Q: What does DFT (PBE) give for Ce2TcSi3 in P6/mmm?
A: The volume per atom is 19.9 Å^3/atom.

Task: estimate the r2SCAN+U result for LiFeMo₂O₈ in C2/m.
Answer: calculated min. direct gap 2.85 eV

Task: estimate the DFT (PBE) result for silver antimony telluride in R3̄m.
Answer: ΔH_f -0.09 eV per atom
Measurements on AgSbTe2 (Fm-3m) find a formation enthalpy of -44.5 kJ/mol (298 K, EMF).

Q: What does DFT (r2SCAN) give for NaMgI₃ in R3̄?
A: The volumetric mass density is 4.02 g/cm3, the E_hull (compound itself excluded from the hull) is 33 meV/atom and the atomisation energy per atom is 2.61 eV per atom.

Q: What does r2SCAN+rVV10 give for MoTcBr₇ in Cm?
A: The calculated electronic band gap is 0.69 eV.

Q: What does r2SCAN+U give for Ni₃Co₃O₈ in R3̄m?
A: The calculated electronic band gap is 0.00 eV.

Task: estimate the diffusion Monte Carlo on cohesion (with LDA's fixed nodes) result for BeSiP₂ in I4̄2d.
Answer: atomisation energy per atom calculated with diffusion QMC 4.14 eV per atom

Task: estimate the r2SCAN+rVV10 result for FrCsTe in Pnma.
Answer: ΔH_f -1.23 eV per atom

Q: What does DFT (r2SCAN) give for ThMn₂SiC in Cmcm?
A: The maximum local moment m_max is 2.69 μ_B, the saturation magnetisation μ_0M_s is 0.00 T, the spin polarization ratio at the Fermi energy (absolute value) is 0.0 % and the lowest energy among non-FM spin configurations, referenced to FM is -201 meV per magnetic atom.

Task: estimate the DFT (r2SCAN) result for NaTaO₂ in P6₃/mmc.
Answer: volumetric mass density 9.05 g/cm3 and atomisation energy per atom 6.12 eV per atom

Q: What does DFT (PBE) give for CaNi₃In₂ in P6/mmm (compare: mixture)?
A: The band-gap energy calculated with the Perdew–Burke–Ernzerhof functional is 0.00 eV.

Q: What does HSE06 with spin-orbit coupling give for Cs₂RbPtAu in P3m1?
A: The CBM spin splitting (HSE06) is 1 meV, the HSE06 conduction-band-edge Rashba constant is 0.16 eV Å, the uniaxial spin fraction at the CB edge (HSE06) is 61 % and the overall single-axis fraction of the CBM spin texture (HSE06) is 46 %.